First-principles data

formula; symmetry; case; theory; remark; A_iso(²⁹Si) [MHz]; anisotropic ²⁹Si hyperfine constant b (A∥ = a + 2b) [MHz]
β-trisilicon tetranitride; P6₃/m; H interstitial complexed with a Ti dopant on a Si site, charge 0, spin 1/2, about Cs symmetry, nucleus: Si with 4 N at 1.67 to 1.78 Å, 2.81 Å from the atom with the most spin; DD-PBE0 on HSE06 geometries; the isotropic part lacks core polarization; -37.0; -1.13
zinc blende SiGe; -; Si vacancy complexed with a B dopant on a Ge site, an ordered alloy, charge -1, spin 1, about C3v symmetry, nucleus: Si with 4 Ge at 2.40 to 2.42 Å, 2.42 Å from the atom with the most spin, mean of 6 alike; HSE06; "the ground state is unsure; the isotropic part lacks core polarization"; -15.3; -3.13
elemental silicon; -; substitutional Ir, charge 0, spin 1/2, about C3v symmetry, nucleus: Si with 4 Si at 2.35 to 2.36 Å, 6.01 Å from the atom with the most spin, mean of 3 alike; HSE06; the isotropic part lacks core polarization; -15.8; -2.17
4H-carborundum; -; N interstitial complexed with a N interstitial, 4H polytype, charge -1, spin 1/2, about C1 symmetry, nucleus: Si with 4 C at 1.90 to 1.99 Å and 1 N at 1.97 Å, 1.97 Å from the atom with the most spin; r2SCAN on HSE06 geometries; "this charge is never the stable one; the isotropic part lacks core polarization"; 17.3; -2.17
low quartz (silicon(IV) oxide); -; Fe interstitial, charge +1, spin 3/2, about C2 symmetry, nucleus: Si with 4 O at 1.60 to 1.65 Å, 2.94 Å from the atom with the most spin, mean of 2 alike; PBEsol on HSE06 geometries; the isotropic part lacks core polarization; -0.45; -0.55
sinoite (disilicon dinitride oxide); -; P dopant on a Si site, charge -2, spin 1/2, about C1 symmetry, nucleus: Si with 1 O at 1.62 Å and 3 N at 1.71 to 1.72 Å, 2.73 Å from the atom with the most spin; DD-PBE0 on HSE06 geometries; "this charge is never the stable one; the isotropic part lacks core polarization"; -23.1; -1.71